AuPd<sub>5</sub> (P4/mmm, no. 123) by vdW-DF-cx => density of states within about 0.2 eV of the Fermi energy 1.717 states/eV per atom
TiPt (P4/nmm) by DFT-PBEsol => density of states within about 0.2 eV of the Fermi energy 1.106 states/eV per atom, avg. Fermi velocity v<sub>F</sub> 3.204 10⁵ m/s
MgSc<sub>2</sub>CSn (P4/mmm, no. 123) by LDA (VWN) => density of states within about 0.2 eV of the Fermi energy 0.152 states/eV per atom
CaYAg2Ga4 (Amm2), -4.5% uniaxial strain along [100] by DFT (r2SCAN) => density of states within about 0.2 eV of the Fermi energy 0.273 states/eV per atom, total energy per atom referenced to zero strain 14.47 meV per atom, axial stress under uniaxial loading (tensile positive) -5.132 GPa
CoW<sub>2</sub>Ta<sub>2</sub> (I4/mmm, no. 139), using the Ta<sub>2</sub>W<sub>2</sub>Ru cell parameters by optB88-vdW => density of states within about 0.2 eV of the Fermi energy 0.924 states/eV per atom, spin polarization P close to the Fermi level 17.77 %, highest spin moment of any atom 0.962 μ_B
SrAuSn2 (Cmcm), -1% uniaxial strain along [100] by DFT-PBEsol => density of states within about 0.2 eV of the Fermi energy 0.345 states/eV per atom, total energy per atom referenced to zero strain 0.396 meV per atom, axial stress under uniaxial loading (tensile positive) -0.341 GPa
ZnZr<sub>4</sub>Hf (P4/mmm, no. 123), ε<sub>biax</sub> = -0.75% in the (100) plane by DFT-PBEsol => density of states within about 0.2 eV of the Fermi energy 1.200 states/eV per atom, total energy per atom referenced to zero strain 1.183 meV per atom, average in-plane stress (tensile positive) -1.169 GPa
NbO<sub>2</sub> (niobium dioxide) (Fm-3m, no. 225) by DFT-PBEsol => density of states within about 0.2 eV of the Fermi energy 1.161 states/eV per atom, avg. Fermi velocity v<sub>F</sub> 1.920 10⁵ m/s, G<sub>VRH</sub> 65.38 GPa, VRH-averaged elastic modulus E 182.2 GPa, total energy with respect to the I41/a structure 203.5 meV per atom, polycrystalline Poisson's ratio ν (Hill average) 0.394 [measured: NbO2 (tetragonal, I41/a): shear modulus = 97.19 GPa (296 K, Hill average from single-crystal constants, ultrasonic pulse), Poisson's ratio = 0.318 (298 K, Hill average from single-crystal constants, ultrasonic pulse)]
Al<sub>2</sub>CoCu<sub>2</sub> (I4/mmm, no. 139) by DFT-PBEsol => density of states within about 0.2 eV of the Fermi energy 0.669 states/eV per atom, spin polarization P close to the Fermi level -50.52 %, highest spin moment of any atom 1.142 μ_B
V<sub>2</sub>Ti<sub>2</sub>C<sub>3</sub> (R3m, no. 160), under 3 GPa pressure by DFT (r2SCAN) (remark: doubtful: the average over energy may be far from the value at the Fermi level itself, and can even change the other way) => density of states within about 0.2 eV of the Fermi energy 0.422 states/eV per atom
TcCs<sub>2</sub>F<sub>6</sub> (P-3m1, no. 164), +2.25% shear deformation between [1-100] and [0001] by r²SCAN-L (remark: doubtful: the average over energy may be far from the value at the Fermi level itself, and can even change the other way) => density of states within about 0.2 eV of the Fermi energy 1.829 states/eV per atom
Ga3AlN3As (Pm) by MGGAC => density of states within about 0.2 eV of the Fermi energy 0.021 states/eV per atom